Computed values

Compound & Symmetry & Case & Theory & Remark & Result \\
\hline
BiSbSe2Te & R3m & P substituting for Te, 1 in 7 & PET-OMat-S+D3(BJ) (machine-learned potential) & - & substitution energy 0.99 eV \\
SnSiGe₂ & R3m & - & GGA-PBE & - & density of states within about 0.4 eV of the Fermi level 0.072 states/eV per atom \\
Ca₂NF (112̄0) & R3̄m & 3.5 Å thick film & HSE06@PBE & - & calculated smallest direct gap 1.597 eV \\
InGaAl₂N₄ & P3m1 & - & GGA-PBEsol & - & lattice constant a 3.226 Å; lattice constant c 10.55 Å; density 5.144 g/cm³; mean distance to the nearest neighbour 1.932 Å; shortest distance between two atoms 1.871 Å \\
Be2Cd3S4Te & I-4m2 & (100) surface, 7.7 Å film & GGA-PBEsol & - & ionization energy 4.44 eV \\
SnSi₃Ge₄ & P3m1 & point defect Bi_Ge (site 2 of 4), substitution level 1/16 & r2SCAN meta-GGA & doubtful: it includes the strain energy of another functional's geometry & substitution energy 1.41 eV \\
Zr₂Fe & I4/mcm & point defect V_Fe×, 24-atom supercell, Fe-rich conditions & GGA-PBEsol & - & defect formation energy 1.75 eV \\
W₂GeSi₃ & Aem2 & point defect Al_Si (next to 5 Si and 5 W), 16.7% Al-doped & GGA-PBEsol & - & density of states within about 0.4 eV of the Fermi level 0.234 states/eV per atom \\